formula, symmetry, functional, volume [Å³ per atom]
Pt3Ti3GeSi2, "P-62m, No. 189", DFT (PBEsol), 14.9
Cd2Zn3S5, R3m, DFT (PBEsol), 21.3